First-principles data

According to HSE06 hybrid DFT, Ga-site Hf in 3C-GaP (ground-state structure at each charge state q) (remark: not checked against measurements) has a charge-state -1 relaxation volume, Fermi level pinned to the valence band edge of 10.7 Å3, a V_rel (q = -1, E_F = CBM) of 14.0 Å3, a strain derivative of the defect formation energy, dE_f/dε, for biaxial tension in the (001) plane, q = -1, E_F at the VBM of -67 meV/% and a strain derivative of the defect formation energy under uniaxial tension along [110], charge state -1, Fermi level at the VBM of -33 meV/%.
According to rev-vdW-DF2, the band of the antisymmetric N-C stretch of CH3 bonded to N (the highest in wavenumber of 3 such; one mode per cell) at the reacting site after the step Hf(NMe2)4 → Hf(NMe2)3* + NMe2* on bare (10-10) surface of AlN (0.9 nm² supercell) (remark: not checked against measurements; the product may have lower forms) has a surface-normal component of the infrared intensity per cell of 10 km/mol.
At the ωB97X-D3(BJ) level, the transition state for gas-phase oxidative addition of N2H4 to MoI4 to give Mo(NH2)2I4 (singlet channel, step 1 out of 2) (remark: spin-contaminated) shows a length of the N-N bond cleaved in the reaction of 1.43 Å, a Mayer bond order of the nitrogen–nitrogen bond that breaks during the reaction of 1.06, a Mo–N distance for the shorter bond formed in the reaction of 2.23 Å, a MBO of the shorter Mo–N bond formed by the reaction of 0.50, an internuclear distance R(Mo–N) for the longer bond formed on going from reactants to products of 2.72 Å and a Mayer bond order of the longer Mo-N bond formed in the reaction of 0.12.
At the PBEsol on r2SCAN geometries level, vacancy-mediated La diffusion in Ni3 Si1 (space group No. 221) (at a Ni lattice site with a paired Ni vacancy, rich limits bounded by the pure elements or by spontaneously forming vacancies, no competing compounds included) (remark: the same calculation in r2SCAN missed its lab check; an upper bound; diffusion in real samples may be far faster) shows a Q with thermal equilibrium vacancies (Ni-rich limit) of 1.94 eV and a Q with thermal equilibrium vacancies (Si-rich limit) of 1.24 eV.
According to harmonic transition-state theory on rev-vdW-DF2, the reaction CoCl2* → CoCl* + Cl* on Si-terminated CoSi2(111) precovered with 5.4 CH3 per nm² (1.12 nm² surface supercell) (remark: this method missed its lab check on clean surfaces' barriers; the saddle has no imaginary mode on a rigid slab; the surface itself rearranges) has a base-10 logarithm of the reaction probability per incident gas molecule at 300 °C, if not blocked by the layer of 0.0.
According to r2SCAN+rVV10//rev-vdW-DF2, solid Mn(hfac)2(C3H6O)2 (C3H6O has SMILES CC(C)=O) (molecular crystal, space group Cc, an ordered model of a disordered crystal) (remark: the same calculation in rev-vdW-DF2 missed its lab check on differences between like compounds) has a ΔE_sub (static, no vibrations) of 179.0 kJ/mol and an enthalpy change on sublimation at 298 K of 173.1 kJ/mol.
At the harmonic transition-state theory on rev-vdW-DF2 level, the reaction Al(CH3CH(CH2)CH3)3Cl* → Al(CH3CH(CH2)CH3)3* + Cl* on Al-terminated Ni2Al3(10-11) (remark: this method missed its lab check on barriers; no saddle was found on the path) shows a log10 of the rate constant of the forward reaction in s⁻¹ at 200 °C of 10.0, a log10 of the rate constant of the forward reaction in s⁻¹ at 300 °C of 10.8, a log10 of the rate constant of the forward reaction in s⁻¹ at 400 °C of 11.4 and a log10(k_rev/s⁻¹) at 300 °C, per site at unit coverages of 8.8.
At the rev-vdW-DF2 level, the band of the Ge-Si stretch of Si bonded to three C and Ge (mixed with the motion of the slab's own bonds; one mode per cell) at the reacting site after the step SiMe3(NMe2) → SiMe3* + NMe2* on adsorbate-free Ge(100) with tilted dimers in a p(2×2) arrangement (1.3 nm² supercell) (remark: not checked against measurements; the product may have lower forms) shows a surface-normal component of the infrared intensity per cell of 1.5 km/mol.
According to PBE0-D3(BJ)//ωB97X-D3(BJ), the gas-phase reaction of (η5-C5H5)Rh(CO)2 with CH3CH2OH to form Rh(CH3CH2O)(CO)2 and C5H6 (remark: the same calculation in ωB97M-V missed its lab check on activation energies; the saddle lies below the separated products) has an enthalpy barrier at 298 K with respect to the free reactants on the singlet potential energy surface of 92.5 kJ/mol.
According to r2SCAN+rVV10//rev-vdW-DF2, the reaction IrF6* + Si* → IrF5* + SiF* on the Ir(100) surface (remark: this method puts whole depositions too far uphill) has a reaction energy for separately adsorbed reactants and products of -3.36 eV.
According to r2SCAN on HSE06 geometries, a defect pair of Al-site Hf and an O monovacancy in corundum (Al2O3) (charge 0, spin 1/2, about C1 symmetry, nucleus: Al with 5 O at 1.81 to 2.02 Å, 2.69 Å from the atom with the most spin) has a ²⁷Al quadrupolar coupling constant of -7.66 MHz and a spin-up minus spin-down electron count in the atom's Voronoi cell of 0.151 electrons.
According to RPBE ΔSCF on r2SCAN+rVV10 geometries, a surface Ti atom (bonded to 5 N and H; 0.1 Å below the adsorbate-free surface's top heavy atom) beside the adsorbed product of the step Si2H6 → SiH3* + SiH3* on clean TiN(100) slab (coverage 0.86 × 10¹⁴ cm⁻²) (remark: its lab check passed, but had no case like this; the product may have lower forms) has a Ti 2p3/2 relative binding energy (substrate line set to zero) of -0.05 eV.
According to optB86b-vdW on r2SCAN geometries, La impurity in Al3 Nb1 (space group No. 139) (Δμ_i ≤ 0 and vacancy E_f ≥ 0 as the only bounds on the rich limits, no limits from other compounds) (remark: the same calculation in r2SCAN missed its lab check) has a Nb-rich equilibrium activation enthalpy of diffusion via V_Al, with its most stable site as the zero of energy of 2.94 eV and an Al-rich equilibrium activation enthalpy of diffusion via V_Al, with its most stable site as the zero of energy of 5.46 eV.
At the PBEsol on HSE06 geometries level, Ga-site K in β-Ga2O3 (space group No. 12) (net charge -1, electron spin 1/2, host Ga site with 6 bonds to O averaging 2.00 Å, symmetry close to C1) (remark: this charge is never the stable one) shows a net spin magnetization summed over all Ga sites of -0.01 electrons, a net spin magnetization summed over all K sites of 0.03 electrons and a net spin magnetization summed over all O sites of 0.98 electrons.
At the DD-PBE0 on r2SCAN geometries level, an W atom inserted into amorphous HfAl2O5 (q = +3, midgap Fermi level, mean over the most stable site in each supercell) (remark: not checked against measurements; a learned potential made the glass) shows a solution energy relative to a free W atom of -5.72 eV.
According to LAK on r2SCAN geometries, an H atom (of a hydroxyl; nearest O at 0.989 and 1.75 Å; its O has Ga at 1.88 Å (which has 5 O), Ga at 2.07 Å (5 O)) at interstitial H (charge -1; as a hydroxyl; nearest metals Ga at 2.3 Å, Ga at 2.6 Å, Ga at 2.7 Å, Zn at 3.0 Å and Ga at 3.2 Å) in a-Ga-Zn-O (cation ratio Ga:Zn = 5:1) (remark: such values missed their lab check, which had only other elements; a learned potential made the glass; metals trap two of the electrons; includes a lasting rearrangement of the glass) has a NQCC C_Q for ²H of 0.225 MHz and an EFG asymmetry parameter η of 0.03.